Task: estimate the DFT-HSE06 result for a substitutional Sb impurity at the N site (Sb_N) in GaN (charge +2, spin 1, about C1 symmetry, nucleus: Sb with 4 Ga at 2.44 to 2.55 Å, part of the defect and with the most spin) (remark: the ground state is unsure; the isotropic part lacks core polarization).
Answer: isotropic HFCC a_iso of antimony-121 -94.5 MHz and axial hyperfine parameter b of ¹²¹Sb (A∥ = A_iso + 2b) -212 MHz

Task: estimate the DFT-r2SCAN result for an N vacancy near the interface of a SiO2 layer on top of Si3N4 (3.6 Å deep in the a-Si3N4 layer measured from interface 2, bonded to 3 Si) (remark: one site in one model; not converged with the cell's size; the same calculation in HSE06 missed its lab check).
Answer: effective correlation energy U for defect charge q = 0 1.36 eV

Task: estimate the scalar-relativistic ωB97M-V result for an isolated pair of neutral Co and W atoms (lowest electronic state found, head-on collision, by centre-of-mass energy) (remark: not checked against measurements).
Answer: r_min(E = 300 eV) 0.845 angstrom, r_min(E = 1000 eV) 0.642 angstrom and r_min(E = 3000 eV) 0.4669 angstrom

Task: estimate the HSE06 on r2SCAN geometries result for an O atom (bonded to 2 In and 2 Zn; 2.75 Å from the defect) at an O vacancy holding one H (charge -1; as H on metal; the missing O was bonded to 4 In; nearest metals In at 1.9 Å, In at 2.2 Å, In at 2.3 Å, In at 2.7 Å and Zn at 2.9 Å) in amorphous In-Zn mixed oxide with a molar In-to-Zn ratio of 1:2 (remark: such values missed their lab check; a learned potential made the glass; it may ionize in a larger cell; metals trap two of the electrons, and in HSE06 such forms are almost never as stable as charge +1).
Answer: ¹⁷O quadrupolar coupling constant C_Q 1.11 MHz